[rev-vdW-DF2] amorphous HfO2 with 6.7 OH per nm², band of the O-H stretch of OH bonded to two Hf (the lower in wavenumber of 2 such; one mode per cell) at the reacting site after the step O-HfCl3* + H2O → O-HfCl2(OH)* + HCl (earlier: HfCl4 binds at O-H and loses Cl as HCl), 1.2 nm² cell (remark: one small patch, and a learned potential made the glass; the product may have lower forms): average interatomic distance in the bonds that stretch = 0.979 Å
[GGA-PBEsol] bare Ru(0001), band of the symmetric Si-C stretch of CH3 bonded to Ru and Si (one mode per cell) at the reacting site after the step SiHMe3 → SiMe3* + H*, 1.0 nm² cell (remark: the product may have lower forms): average interatomic distance in the bonds that stretch = 1.930 Å